DFT results

| crystal | symmetry | system | method | remark | defect formation energy [eV] |
|---|---|---|---|---|---|
| monoclinic Ge3Sb2SeTe5 | Cm | Cu_{i}⁰ center, 33-atom cell, μi = μi(pure element) | optB88-vdW | doubtful: it includes the strain energy of another functional's geometry | 1.22 |
| rhombohedral Ca2RhAl3 | R-3m | Va_{Al}⁰ center, 24-atom cell, μi = μi(pure element) | DFT (LDA) | doubtful: it includes the strain energy of another functional's geometry | 1.89 |
| tetragonal Rb2CrF5 | P4/mmm | Va_{Cr}⁰ center, 32-atom cell, μi = μi(pure element) | r2SCAN+rVV10 | - | 11.10 |
| ZrTe | - | neutral Zr vacancy in a sheet, 36-atom cell, Zr-rich | PET-OMat-S (machine-learned potential) | - | 1.02 |
| tetragonal Zr2NbPt9 | P4/mmm | Va_{Pt}⁰ center (site 3 of 4), 24-atom cell, μi = μi(pure element) | DFT-r2SCAN | - | 2.12 |
| triclinic Sn3Ge4 | P-1 | Sn_{i}⁰ center, 28-atom supercell, Ge-rich conditions | optPBE-vdW | doubtful: it includes the strain energy of another functional's geometry | 2.64 |
| monoclinic TaW5 | C2/m | Va_{W}⁰ center (site 3 of 3), 36-atom supercell, Ta-rich conditions | PET-MAD-S 1.6 (machine-learned potential) | - | 3.08 |
| hexagonal La3CdAlS7 | P6_3 | Li_{i}⁰ center, 24-atom cell, μi = μi(pure element) | WC | doubtful: it includes the strain energy of another functional's geometry | 0.01 |
| CdZn6Se7 | R3m | neutral Cd-on-Zn antisite (site 3 of 6), 42-atom cell, from the pure elements | PET-MAD-S 1.6+D3(BJ) (machine-learned potential) | - | 0.30 |
| tetragonal Pt5CuP | P4/mmm | Va_{Pt}⁰ center (12-fold site), 28-atom cell, μi = μi(pure element) | PET-OMAD-S (machine-learned potential) | - | 1.30 |
| trigonal In6NP5 | P3m1 | O_{i}⁰ center, 36-atom cell, μi = μi(pure element) | DFT-r2SCAN | - | -1.11 |
| TiAl2Cl8 | C2/c | neutral Al vacancy, 44-atom cell, from the pure elements | vdW-DF2 | doubtful: it includes the strain energy of another functional's geometry | 1.12 |
| trigonal HfRhP | P31m | Hf_{Rh}⁰ center, 27-atom cell, μi = μi(pure element) | DFT-PBEsol | - | 1.39 |
| Ga2SeS | R-3m | neutral Ga-on-S antisite, 32-atom cell, from the pure elements | DFT (LDA) | doubtful: it includes the strain energy of another functional's geometry | 3.25 |
| CdZnS2 | P-4m2 | neutral Cd vacancy, 32-atom cell, from the pure elements | DFT-PBEsol | - | 3.76 |
| cubic ScVF6 | Fm-3m | Va_{F}⁰ center, 32-atom cell, μi = μi(pure element) | WC | doubtful: it includes the strain energy of another functional's geometry | 5.21 |